At the HSE06 level, the (110) surface of FeCoPt4Ni4 (P4mm) (3.8 Å film) shows a density of electronic states g(E) within roughly 0.2 eV on either side of the Fermi level of 0.305 states/eV per atom and a max. atomic spin moment m_s of 3.580 μB.
At the r2SCAN level, the neutral Se_Te defect (site 1 of 4) in MgCd7Se4Te4 (P3m1) (48-atom cell) shows an average outward displacement of the defect's nearest neighbors of -0.139 angstrom and a maximum host-atom displacement Δr_max of 0.164 angstrom.